Simulation summary

Q: What does PBEsol give for the (010) surface plane of K2HSBr (space group P2_1/m, No. 11) (t_film = 9.6 Å)?
A: The conduction band minimum below the vacuum level is 1.75 eV.